PBE predicts that La<sub>2</sub>LuO<sub>6</sub>Sc (Pm, #6) (+0.5% strain applied along the [001] axis) has a cell volume per atom of 15 Å³/atom.
PBE+U predicts that Ba3TiCr2O9 (P63/mmc) has a cell volume per atom of 13 Å³/atom.
PBE+D3(BJ) gives Mg10GaBi (C2) a cell volume per atom of 22 Å³/atom.
GFN1-xTB (tight binding) gives As<sub>2</sub>GaIn (P3m1, #156) (+1.6% isotropic strain within the (0001) plane) a cell volume per atom of 26 Å³/atom.